Calculated properties

Within HSE, the complex formed by Ca on the Ga site and Sc on the Ga site in gallium(III) nitride (GaN) (charge 0, spin 1/2, about C1 symmetry, nucleus: Ga with 4 N at 1.92 to 1.96 Å, 1.96 Å from the atom with the most spin, the higher in isotropic coupling's size of 2 such) is found to have a nuclear quadrupole coupling constant (NQCC) of gallium-69 of 21.7 MHz, an asymmetry parameter η of 0.26, a net spin within the atom's Voronoi cell of -0.008 electrons, a PAW-sphere s spin population of the atom of -0.005 electrons, a net p-electron spin within the atom's projector augmented-wave sphere of -0.012 electrons and a d-orbital spin population in the atom's PAW sphere of 0.008 electrons.